Relaxed structures from a DFT study of the reaction ZrCp(NMe2)3 → Zr(C5H5)(NMe2)2* + NMe2* (dissociative adsorption) on bare monoclinic HfO2(-111)

They can include metastable forms and reference structures, such as a clean host or a free molecule. Learned potentials proposed many of the starting structures, and made any amorphous part.

A slab (C11H23Hf36N3O72Zr), relaxed in r2SCAN+rVV10 with the first 36 atoms held:
146
Lattice="11.8704 0 0 -4.9449 11.0328 0 0 0 27.5" pbc="T T F"
O 7.925 3.174 6
O 2.319 6.852 6
O -3.286 10.529 6
O 10.59 0.415 6.448
O 4.985 4.093 6.448
O -0.62 7.771 6.448
O 4.385 0.5 6.553
O -1.22 4.177 6.553
O 5.045 7.855 6.553
O 8.164 0.628 6.949
Hf 9.442 2.306 6.904
O 2.559 4.306 6.949
Hf 3.837 5.984 6.904
O -3.046 7.983 6.949
Hf -1.768 9.662 6.904
O 1.771 1.988 7.136
O 8.036 5.665 7.136
O 2.431 9.343 7.136
Hf 3.791 2.556 7.16
Hf -1.815 6.234 7.16
Hf 4.451 9.911 7.16
Hf 6.25 0.095 7.445
Hf 0.579 0.316 7.425
Hf 0.645 3.773 7.445
Hf 6.844 3.994 7.425
Hf 6.91 7.45 7.445
Hf 1.239 7.671 7.425
O 5.826 2.099 7.943
O 0.221 5.776 7.943
O 6.486 9.454 7.943
O -0.571 2.208 8.154
O 5.695 5.886 8.154
O 0.089 9.564 8.154
O 8.513 3.061 8.492
O 2.908 6.738 8.492
O -2.697 10.416 8.492
O 3.743 2.887 9.128
O -1.872 6.592 9.135
O 4.383 10.245 9.137
O 6.643 0.166 9.503
O 1.029 3.855 9.496
O 7.303 7.535 9.509
O 0.228 0.258 9.733
O 6.497 3.941 9.744
O 0.898 7.636 9.727
Hf 5.503 2.01 10.028
Hf -0.142 5.716 10.053
Hf 6.121 9.392 10.08
O 4.215 0.435 10.21
O -1.399 4.114 10.179
O 4.865 7.775 10.185
Hf -0.288 2.235 10.256
Hf 5.989 5.931 10.26
Hf 0.379 9.609 10.27
Hf 8.539 3.537 10.49
Hf 2.934 7.201 10.474
Hf -2.678 10.885 10.484
O 9.64 1.682 10.567
O 4.037 5.347 10.572
O -1.558 9.042 10.575
Hf 2.764 3.756 10.721
Hf 8.439 0.054 10.807
Hf -2.806 7.433 10.78
O 1.764 1.833 11.036
O 8.029 5.535 11.062
O 2.412 9.182 11.093
O 7.218 1.886 11.29
O 1.609 5.604 11.266
O -3.974 9.269 11.307
O 4.516 2.875 11.642
O -1.082 6.572 11.662
O 5.156 10.221 11.663
O -0.268 2.733 12.247
O 5.998 6.411 12.267
O 0.416 10.086 12.311
O 8.786 3.563 12.572
O 3.168 7.244 12.596
O -2.349 10.925 12.612
O 2.42 3.706 12.805
O -3.125 7.385 12.924
O 3.065 11.02 12.944
Hf 1.374 1.81 13.306
Hf 7.59 2.008 13.323
Hf 7.661 5.45 13.307
Hf 1.976 5.685 13.318
Hf 2.132 9.078 13.261
Hf -3.627 9.385 13.35
O 0.24 0.126 13.566
Hf 4.447 3.271 13.591
O 6.462 3.799 13.614
Hf -1.231 3.465 13.822
O 0.07 5.147 13.773
Hf -1.16 6.857 13.773
O 0.883 7.488 13.774
O 6.372 8.821 13.846
Hf -0.599 10.936 13.782
O 5.685 1.483 13.905
Hf 5.082 7.153 13.86
Hf 5.124 10.616 13.96
O 9.438 1.711 14.22
O 3.852 5.288 14.213
O 3.246 1.733 14.27
O 9.492 5.258 14.273
O 3.885 8.922 14.295
O -1.677 9.084 14.362
O 0.315 2.623 14.741
O 6.589 6.266 14.763
O 0.903 9.905 14.883
N 5.429 10.67 16.013
H 2.258 0.209 16.108
N -1.093 6.967 16.122
H -3.097 7.71 16.151
H -0.874 4.863 16.295
H 5.647 8.576 16.254
Zr -0.117 8.979 16.342
H 4.74 1.218 16.375
H 10.108 1.682 16.412
H 0.638 5.778 16.44
H 8.913 5.974 16.393
H 3.071 9.264 16.374
C -2.488 6.934 16.618
C -0.424 5.786 16.683
C 5.961 9.518 16.705
H 7.069 9.507 16.705
C -1.937 10.913 16.814
C 10.541 0.797 16.87
C 4.304 0.426 16.966
H -0.269 1.016 17.072
H 3.561 7.808 17.253
C 2.883 8.675 17.267
N 1.503 8.248 17.362
H -2.519 7.082 17.705
H 10.05 0.631 17.842
H -0.532 5.742 17.772
H 5.647 9.501 17.759
C -2.112 9.926 17.808
H -3.007 9.349 17.972
H 3.166 9.281 18.143
C -0.021 10.819 18.066
H 0.975 11.014 18.436
C 1.295 7.571 18.627
C -0.941 9.886 18.595
H 1.867 6.635 18.679
H 0.246 7.316 18.788
H 1.618 8.204 19.469
H -0.777 9.253 19.454

A slab (C11H23Hf36N3O72Zr), relaxed in r2SCAN+rVV10 with the first 36 atoms held:
146
Lattice="11.8704 0 0 -4.9449 11.0328 0 0 0 27.5" pbc="T T F"
O 7.924 3.174 6
O 2.319 6.852 6
O -3.286 10.529 6
O 10.59 0.416 6.448
O 4.985 4.093 6.448
O -0.62 7.771 6.448
O 4.385 0.5 6.553
O -1.22 4.177 6.553
O 5.045 7.855 6.553
O 8.164 0.628 6.949
Hf 9.442 2.306 6.904
O 2.559 4.306 6.949
Hf 3.837 5.984 6.904
O -3.046 7.983 6.949
Hf -1.768 9.662 6.904
O 1.771 1.988 7.136
O 8.036 5.665 7.136
O 2.431 9.343 7.136
Hf 3.79 2.556 7.16
Hf -1.815 6.234 7.16
Hf 4.451 9.911 7.16
Hf 6.25 0.095 7.445
Hf 0.579 0.316 7.425
Hf 0.645 3.773 7.445
Hf 6.844 3.994 7.425
Hf 6.91 7.45 7.445
Hf 1.239 7.671 7.425
O 5.826 2.098 7.943
O 0.221 5.776 7.943
O 6.486 9.454 7.943
O -0.571 2.208 8.154
O 5.695 5.886 8.154
O 0.09 9.564 8.154
O 8.513 3.06 8.492
O 2.908 6.738 8.492
O -2.697 10.416 8.492
O 3.747 2.901 9.122
O -1.875 6.587 9.132
O 4.393 10.256 9.134
O 6.641 0.173 9.501
O 1.027 3.86 9.495
O 7.309 7.53 9.501
O 0.223 0.256 9.735
O 6.498 3.945 9.735
O 0.897 7.645 9.732
Hf 5.51 2.021 10.036
Hf 6.152 9.368 10.022
Hf -0.153 5.723 10.066
O 4.218 0.432 10.198
Hf -0.286 2.248 10.249
O -1.406 4.1 10.183
O 4.871 7.787 10.164
Hf 5.996 5.929 10.266
Hf 0.363 9.61 10.307
Hf 8.528 3.513 10.512
Hf 2.939 7.217 10.471
Hf -2.673 10.891 10.479
O 9.649 1.666 10.575
O 4.056 5.355 10.591
O -1.567 9.045 10.595
Hf 2.765 3.768 10.703
Hf 8.367 0.109 10.754
Hf -2.781 7.408 10.801
O 1.766 1.843 11.012
O 8.033 5.502 11.072
O 2.423 9.202 11.071
O 1.634 5.628 11.247
O 7.209 1.907 11.296
O -3.987 9.262 11.287
O 4.499 2.853 11.627
O 5.161 10.212 11.639
O -1.093 6.554 11.652
O -0.235 2.76 12.241
O 6.041 6.487 12.26
O 0.402 10.093 12.359
O 8.842 3.53 12.635
O 3.251 7.274 12.607
O -2.388 10.952 12.599
O 2.426 3.727 12.782
O 8.024 0.024 12.866
O -3.151 7.36 12.922
Hf 2.136 9.101 13.235
Hf 1.389 1.812 13.266
Hf 7.715 5.444 13.297
Hf 1.989 5.71 13.29
Hf -3.617 9.362 13.316
O 6.441 3.788 13.419
Hf 7.672 2.025 13.482
O 0.229 0.122 13.576
Hf 4.455 3.306 13.554
O 0.902 7.515 13.579
Hf 5.15 10.576 13.587
Hf -1.16 3.51 13.835
O 0.112 5.148 13.758
Hf -1.113 6.928 13.9
Hf 5.113 7.15 13.86
O 6.383 8.832 13.93
Hf -0.705 10.869 13.895
O 9.626 1.533 14.112
O 3.276 1.741 14.149
O 5.739 1.418 14.162
O 3.878 5.277 14.197
O -1.774 9.1 14.244
O 9.505 5.269 14.306
O 3.934 9.032 14.324
O 0.364 2.616 14.746
O 6.585 6.197 14.764
O 1.179 9.993 14.856
N 7.557 2.366 15.801
H 6.423 4.198 15.917
N -0.665 6.897 15.938
H 1.416 6.658 15.985
Zr 6.339 0.434 16.143
H 5.476 2.736 16.143
H 9.628 2.2 16.217
H 8.996 3.867 16.194
N 4.158 0.239 16.327
C 6.462 3.187 16.345
H -2.709 7.18 16.36
H 3.629 2.308 16.489
C 8.78 2.827 16.478
H 0.516 5.219 16.524
C 0.516 6.325 16.524
H -0.803 9.155 16.528
H 2.29 1.2 16.646
H 3.33 9.04 16.681
H -2.37 9.935 16.721
C -1.8 6.781 16.824
C 3.352 1.333 16.884
C -1.298 10.035 16.936
H -2.022 5.734 17.094
C 2.862 9.761 17.333
H 9.294 0.383 17.369
H 6.541 3.287 17.435
H 8.673 2.826 17.568
H 0.65 6.639 17.571
C 3.387 11.029 17.667
H -1.644 7.331 17.767
H 0.922 8.807 17.81
C 1.587 9.648 17.921
H 3.45 1.359 17.978
H -1.192 10.053 18.029
C 7.377 0.665 18.472
C 1.318 10.845 18.622
H 7.48 1.649 18.904
H 5.366 0.038 19.18
